DFT results

ordered Cs0.25K0.75VN2 (P-4m2) / WC / formation energy -1.09 eV per atom
ordered MoSSe0.5Te0.5 (R3m) / rVV10 / formation energy -0.64 eV per atom
BaRb2Se4Sn2 (C2/m) / r2SCAN meta-GGA / formation energy -1.22 eV per atom
CaPt2 (P63/mmc) / r2SCAN meta-GGA / formation energy -0.96 eV per atom
Fe6SiSn2 (P-62m) / GGA-PBEsol / formation energy -0.01 eV per atom
Ti2TaRu6Al3 (P-3m1) / HSE06 hybrid DFT (remark: doubtful: it includes the strain energy of another functional's geometry) / formation energy -0.99 eV per atom
Ag3Cu2 (R-3m) / vdW-DF3-opt1 (remark: doubtful: it includes the strain energy of another functional's geometry) / formation energy 0.09 eV per atom
ordered In0.2Al0.8Sb (I-4m2) / PET-MAD-S 1.6 (machine-learned potential) / formation energy -0.25 eV per atom
RhNiSi2 (P4mm) / optPBE-vdW / formation energy -0.49 eV per atom
In4NiSr (Cmcm) / SOGGA (remark: doubtful: it includes the strain energy of another functional's geometry) / formation energy -0.34 eV per atom
Zr3TaTe8 (R-3m), sheet, 1 layer / PET-MAD-S 1.6 (machine-learned potential) (remark: doubtful: it includes the strain energy of another functional's geometry) / formation energy -0.87 eV per atom
CaPd2Sn (P63/mmc) / r2SCAN meta-GGA / formation energy -0.76 eV per atom
AgPtY2 (P4/mmm) / GGA-PBEsol / formation energy -0.77 eV per atom
Zr3GaN (Cmcm) / vdW-DF3-opt2 (remark: doubtful: it includes the strain energy of another functional's geometry) / formation energy -1.18 eV per atom
CsRb2K2LiBi2 (R-3m) / AM05 (remark: doubtful: it includes the strain energy of another functional's geometry) / formation energy -0.36 eV per atom
CSi5Sn6 (Cm) / MS-PBEl (remark: doubtful: it includes the strain energy of another functional's geometry) / formation energy 0.36 eV per atom
Sr2HfBiO6 (P21/c) / GGA-PBEsol / formation energy -2.61 eV per atom
Ga3Ir2NiTi3 (P-62m) / GGA-PBEsol / formation energy -0.77 eV per atom
GeTe4Ti (Cmc21), 2D form, 1 monolayer / DFT-LDA (remark: doubtful: it includes the strain energy of another functional's geometry) / formation energy -0.31 eV per atom
Ge6Mo2W (Fmmm) / DFT-LDA (remark: doubtful: it includes the strain energy of another functional's geometry) / formation energy -0.16 eV per atom
Mg2CdZnS4 (Cm) / PET-OMAD-S (machine-learned potential) / formation energy -1.07 eV per atom
ordered Ti3Te0.5Se0.5 (Pm-3) / LDA+SOC (remark: doubtful: it includes the strain energy of another functional's geometry) / formation energy -0.44 eV per atom
CrRuTa6 (I4/mmm) / GGA-PBEsol / formation energy -0.14 eV per atom
K2MgS4Zr (P2/m) / DFT-LDA (remark: doubtful: it includes the strain energy of another functional's geometry) / formation energy -1.61 eV per atom